First-principles data

ωB97X-D3(BJ) gives gaseous TaCl4(acac)⁺ (doublet, cation of: (acetylacetonato)tetrachlorotantalum) a min. Ta-Cl distance (centre to ligand) of 2.232 Å, a longest centre–ligand distance r_max(Ta–Cl) of 2.299 Å, a distance between the central Ta atom and a coordinating O atom of 2.203 Å, a minimum bond angle θ(Cl–Ta–Cl) of 98 degrees, a widest Cl–Ta–Cl angle of 156 degrees and a smallest Cl–Ta–O valence angle of 80 degrees.
RPBE ΔSCF on r2SCAN+rVV10 geometries predicts that a Co atom (bonded to 5 C and Co; one of 2 alike) of gaseous dicobalt hexacarbonyl tert-butylacetylene (CCTBA) (isolated-molecule calculation) (remark: less sure for a transition metal in a compound) has a core-level Co 2p3/2 binding-energy shift (relative to Co bonded to 7 C in gaseous CoCp(CO)2) of 0.38 eV.